compound, space group, system, functional, remark, result
PdRuLaSi2 (100), "I-4m2, No. 119", 12.3 Å slab, DFT (PBEsol), -, density of states within about 0.2 eV of the Fermi energy 0.525 states/eV per atom
Ag2Cr2SbS6, "C2/m, No. 12", -, DFT-LDA, doubtful: the gap is so narrow that the bands may be inverted, electron band mass 0.37 m_0